Calculated properties

With WC, we obtain for monoclinic Tl2ZrCl4Br2 (No. 12) (remark: doubtful: it includes the strain energy of another functional's geometry) a formation energy from the elements of -1.4 eV/atom.

Calculations on rhombohedral BaPd2Ge (No. 166) with rMS-RPBEl (remark: doubtful: it includes the strain energy of another functional's geometry) yield a formation energy from the elements of -0.7 eV/atom.

With GGA-PBEsol, we obtain for orthorhombic Hf2IrSi2 (No. 71) a formation energy from the elements of -1.0 eV/atom.

Calculations on tetragonal Cu4MnTe4 (No. 121) with GGA-PBEsol yield a formation energy from the elements of 0.0 eV/atom.

Calculations on monoclinic Ti2VSn2S10 (No. 12) with rVV10 yield a formation energy from the elements of -0.9 eV/atom.

With HSE, we obtain for La6In2N (Fm-3m) (remark: doubtful: it includes the strain energy of another functional's geometry) a formation energy from the elements of -0.7 eV/atom.

Calculations on cubic BeHg3S4 (No. 215) with MACE-MPA-0 (machine-learned potential) yield a formation energy from the elements of -0.3 eV/atom.

With GGA-PBEsol, we obtain for monoclinic ZrScIr3In2 (No. 6) a formation energy from the elements of -0.6 eV/atom.

With HSE, we obtain for monoclinic Mg4ZnCdO6 (No. 6) a formation energy from the elements of -2.3 eV/atom.

With vdW-DF2, we obtain for tetragonal Ni2Cu (No. 141) (remark: doubtful: it includes the strain energy of another functional's geometry) a formation energy from the elements of 0.1 eV/atom.

With r²SCAN, we obtain for In2S (P31m) a formation energy from the elements of -0.4 eV/atom.

Calculations on rhombohedral Hf3Nb3Si2 (No. 148) with r²SCAN yield a formation energy from the elements of -0.3 eV/atom.

With DFT-LDA, we obtain for Al4NP3 (R3m) (remark: doubtful: it includes the strain energy of another functional's geometry) a formation energy from the elements of -0.6 eV/atom.

With r²SCAN, we obtain for monoclinic Sr4Al2Ge2BiAs (No. 6) a formation energy from the elements of -0.7 eV/atom.

With GGA-PBEsol, we obtain for rhombohedral strontium orthovanadate (Sr3V2O8) (No. 166) a formation energy from the elements of -2.9 eV/atom.

Calculations on orthorhombic V3NiPt (No. 63) with GGA-PBEsol yield a formation energy from the elements of -0.3 eV/atom.